We ran r2SCAN+rVV10 on FrAuUTe3 (Cmcm) and found that its CBM effective mass is 2.30 mₑ.
When Rb2Ga2O(PO4)2 (P-1) is calculated with r2SCAN, the CBM effective mass is 0.52 mₑ.
When Li2Al2CrSbO8 (Cm) is calculated with r2SCAN+U, the CBM effective mass is 0.71 mₑ.
We ran r2SCAN+rVV10 on C11H9ClO4 (P2_1) and found that its CBM effective mass is 7.70 mₑ.
We ran r2SCAN on TbInO3 (P6_3cm) and found that its CBM effective mass is 0.39 mₑ.
We ran r2SCAN+rVV10 on Tl4YNp3S8 (R-3m) and found that its CBM effective mass is 1.10 mₑ.
We ran r2SCAN on Rb2Pb2Ge2O7 (P-3m1) and found that its CBM effective mass is 0.62 mₑ.
When TbBiI6 (C2) is calculated with r2SCAN+rVV10, the CBM effective mass is 1.20 mₑ.
We ran r2SCAN+rVV10 on LaCuSnSe3 (P2_1/m) and found that its CBM effective mass is 0.81 mₑ.
We ran r2SCAN on DyCoH6 (R-3m) and found that its CBM effective mass is 0.67 mₑ.
When Ce2CdN2Te2 (P4_2/nmc) is calculated with r2SCAN, the CBM effective mass is 14.00 mₑ.
We ran r2SCAN+U on LiCoPO4 (C2/c) and found that its CBM effective mass is 45.00 mₑ.
We ran r2SCAN+U+rVV10 on α-CoI2 and found that its CBM effective mass is 12.00 mₑ.
When C16H11Cl4CsO6 (P-1) is calculated with r2SCAN+rVV10, the CBM effective mass is 4.40 mₑ.
When Ba6TeSe3S2 (C2/m) is calculated with r2SCAN+rVV10, the CBM effective mass is 0.42 mₑ.
When RhF3 (R-3c) is calculated with r2SCAN, the CBM effective mass is 3.30 mₑ.